Calculated properties

crystal; system; theory; remark; result
interstitial H in amorphous InGaZnO4 of low density (4.75 g/cm³); charge +1, as a hydroxyl whose O is bonded to In at 2.06 Å, In at 2.30 Å, with the next O 2.53 Å from H; r2SCAN; "a learned potential made the glass; this method's wavenumbers just missed their lab check"; "O-H stretching frequency in the harmonic approximation 3735 cm-1; R_O-H 0.968 Å; Bader charge of the hydrogen atom 0.59 e"
aqueous half-reaction [CrOF4(OH)]⁻ + 3 H⁺ + 3 e⁻ ⇌ [CrF4(H2O)2]⁻; -; PBE0-D3(BJ)/SMD//B3LYP-D4 with 12 explicit outer waters; "the method's mean absolute error on like measurements is 0.19 V; a relaxation didn't converge; a species often fell apart among outer waters"; standard electrode potential vs SHE 2.41 V
β-silicon nitride; C interstitial, net spin 0 μB at charge +4 and 1 μB at charge +3; r2SCAN; "an unsure charge correction; one charge would lose its carrier to a band; this method missed its lab check"; "charge-state transition level (4+/3+) referenced to the VBM -0.52 eV; charge-state transition level (4+/3+) under the CBM 5.51 eV"
amorphous Al2O3 with 7.2 OH per 100 Å² of surface; "reaction MoCl5 → MoCl4* + Cl* at a full inhibitor layer of aniline (bound by aniline + OH* → C6H6N* + H2O; 4.5 per nm²), 1.11 nm² cell, gas at 10 Pa"; transition-state theory on rev-vdW-DF2//r2SCAN+rVV10; "not checked against measurements; a structure isn't fully relaxed; from a constrained structure, not a true saddle; one patch of a glass that a learned potential made; the slab has a lower form; with estimated vibrations"; log10 of the rate constant from the adsorbed state in s⁻¹ at 400 °C -19.7
the reactant complex of the gas-phase oxidative addition NiCl2 + SiH4 → NiH(SiH3)Cl2; triplet; ωB97X-D3(BJ); -; "Si-H bond length (bond that breaks during the reaction) 1.53 Å; MBO(Si–H) for the bond broken during the reaction 0.68; d(Ni–Si) for the bond formed by the reaction 2.74 Å; Mayer bond order of the Ni–Si bond formed in the reaction 0.24; d(Ni–H) for the bond formed by the reaction 1.78 Å; Mayer bond order of the Ni–H bond formed in the reaction 0.28"
m-zirconium dioxide; Ar interstitial; DD-RSH-CAM; "the carriers may be the host's own; a lower state may be missing; a charge may not be stable; a further charge may be stable; this method missed its lab check"; lowest stable net charge -1 e
gaseous Fe(CO)3(CNMe); name: tricarbonyl(methyl isocyanide)iron; B2GP-PLYP-D3(BJ)//ωB97X-D3(BJ); "not checked against measurements; spin-contaminated"; anion vertical detachment energy 1.97 eV
SiHMe3 adsorbed on Si(100)-(2×1), with one H on each dimer atom; coverage 0.85 per nm², intact; r2SCAN+rVV10; not checked against measurements; energy of adsorption, negative when adsorption is favorable -0.30 eV
4H-silicon carbide; defect pair of a H interstitial and a H interstitial, 4H polytype, charge 0, C3v symmetry, local vibrational mode: the highest of 3, mainly a stretch of H-H; PBEsol at r2SCAN's lattice; -; harm. freq. 3769 cm-1
C2F3O2⁻(aq); "singlet; ligand, in any protonation state: trifluoroacetate"; B3LYP-D4/C-PCM with 12 explicit outer waters; -; "avg. no. of H-bonds donated to outer H₂O 0.0; average number of hydrogen bonds accepted from outer-sphere water molecules 4"
a-In-Zn-O (cation ratio In:Zn = 2:1); In atom (bonded to 5 O at 2.05 to 2.23 Å), defect-free, quenched sample 2; r2SCAN; "such values missed their lab check, which had only other elements; a learned potential made the glass; the sign means little, as η is near 1"; "¹¹⁵In quadrupolar coupling constant C_Q -138 MHz; electric-field-gradient (EFG) asymmetry η 0.93"
Mn at the Σ5 (210)[001] symmetric tilt grain boundary in fcc Ir; substituting for Ir, 1.21 solute atoms per nm²; LDA + Landauer transport; "the same calculation in r2SCAN missed its lab check on pure metals' clean boundaries; what a magnetic solute adds depends strongly on the functional; may not be converged"; "change in specific resistance relative to the clean grain boundary 0.037 fΩ m²; area-normalized resistance 0.480 fΩ m²; mean electron reflectance 49.9 %; G/A (Landauer) 1.039 ×10¹⁵ S/m²"
gas-phase dissociation GeCp2 → GeCp + Cp; -; ωB97M-V//ωB97X-D3(BJ); not checked against measurements; bond dissociation energy at 0 K 2.76 eV
decomposition of the RhO adsorbate to Rh and O adatoms on rhodium (111); -; harmonic transition-state theory on optB88-vdW//rev-vdW-DF2; the same calculation in rev-vdW-DF2 missed its lab check on barriers; "log10 of the forward rate constant in s⁻¹ at 200 °C 11.7; log10 of the forward rate constant in s⁻¹ at 300 °C 11.9; log10 of the forward rate constant in s⁻¹ at 400 °C 12.1; log10 of the reverse rate constant in s⁻¹ at 300 °C, per site at unit coverages 9.6"
electron-impact cracking of BFI gas to BF⁺ + I + 2e⁻; -; r2SCAN-D4//ωB97X-D3(BJ); not checked against measurements; thermochemical onset at 0 K 12.43 eV
gas-phase DEA reaction CF2BrI + e⁻ → CF2Br⁻ + I; -; B2GP-PLYP-D3(BJ)//ωB97X-D3(BJ); not checked against measurements; thermochemical onset at 0 K -0.19 eV